DFT results

CuF4Pb [#12] by DD-r2SCANH => magnetic moment per atom 0.17 μB per atom
Ca2InLaSi [#107] by DFT (PBEsol) => electronic density of states near the Fermi level (within about 0.2 eV) 1.017 states/eV per atom
C6H14S5 [#5], at a pressure of 3 GPa by HSE06+D3 => ρ 1.668 g cm⁻³, mean NN distance 1.202 angstrom, mean radius of the first coordination shell around the sulfur site 1.344 angstrom
Ge6S2SeTe3 [C2/m] by GW (G0W0 from HSE06) => computed energy gap 0.30 eV
GeO8SiSn2 [#119] by r2SCAN meta-GGA => Debye temperature from elastic constants 583.8 K
AsGaInP [#25], -0.8% equibiaxial strain in (001) by HSE06 hybrid DFT => computed E_g^dir 1.162 eV, strain energy per atom 1.104 meV/atom, average of the two in-plane principal stresses (tension taken as positive) -0.963 GPa
Al7InN2P6 [#25], uniaxial strain ∥ [010]: +2.4% by DFT (PBEsol) => strain energy per atom 4.043 meV/atom, σ (uniaxial, tension positive) 2.994 GPa
FeMn4Pd3 [#47] by DFT (PBEsol) => electronic density of states near the Fermi level (within about 0.2 eV) 0.693 states/eV per atom, near-E_F spin polarization 34.01 %, maximum local spin moment 3.818 μB
CaLaSeS [P4mm] by HISS => V/N 25.9 A^3/atom
Al3Cu3Ru [#160] by r2SCAN meta-GGA => V/N 13.5 A^3/atom
Ca2O6SbY [#225] by SCAN+rVV10 => direction-averaged hole mass m_h (harmonic mean) 1.334 m_0, median ħω of optical transitions 9.238 eV
CuHg2InSe4 [#8] by HSE06 hybrid DFT => computed E_g^dir 0.235 eV
Ag2Cr3TaS8 [R-3m], spins 120° order by DFT (PBEsol) => magnetic moment per atom 0.00 μB per atom
NiPt3 [#123] by DFT (PBEsol) => magnetic moment per atom 0.38 μB per atom
Al4BiGaP4 [#160] by PET-OMAD-S (machine-learned potential) (remark: without LO-TO splitting) => ω_max(Γ) 445 cm⁻¹
ZrCo2Al [Fm-3m], on the lattice of ZrCo2Ga by PET-OMat-S (machine-learned potential) => Hill shear modulus 76.00 GPa, Young's modulus (Voigt–Reuss–Hill average) 196.0 GPa, elastic stiffness coefficient c11 245.3 GPa, elastic stiffness coefficient c12 110.4 GPa, elastic stiffness coefficient c44 82.27 GPa, Poisson's ratio (Voigt–Reuss–Hill average) 0.290
CrPPd5 [#123] by DFT-LDA => electronic density of states near the Fermi level (within about 0.2 eV) 0.757 states/eV per atom, near-E_F spin polarization 81.60 %, maximum local spin moment 2.817 μB, MAE per atom (> 0 for easy axis) -0.013 meV/atom, magnetocrystalline anisotropy constant K (K > 0 for an easy axis) -0.143 MJ/m³, atomic orbital magnetic moment (most magnetic element) 0.008 μB
CO2 [#64], at a pressure of 1 GPa by rVV10 => electron band mass 0.72 m_0
Au2Pd3Sr [#191] by r2SCAN meta-GGA => V/N 19.7 A^3/atom
FeIrNbNi [#47], magnetic ordering: UUD by DFT (PBEsol) => mean NN distance 2.621 angstrom
Co10NbW [#149], at a pressure of 1.5 GPa by optPBE-vdW => V/N 11.6 A^3/atom
Ir2Si [I4/mmm], on the lattice of Pt2Si by HSE06 hybrid DFT => computed energy gap 0.00 eV
AlGa4InP6 [#25] by WC => direction-averaged hole mass m_h (harmonic mean) 0.241 m_0
Fe6Mn3Ni4Pt2 [#2] by DFT (PBEsol) (remark: doubtful) => electronic density of states near the Fermi level (within about 0.4 eV) 1.320 states/eV per atom, near-E_F spin polarization -10.03 %, maximum local spin moment 1.695 μB